{"compound": "VIr on a β-Ga₂O₃(2̄01) substrate", "method": "DFT (r2SCAN)", "interface energy [J m⁻²]": 1.80}
{"compound": "PtSn on an AlGaAs₂(001) substrate", "method": "DFT (r2SCAN)", "interface energy [J m⁻²]": 0.80}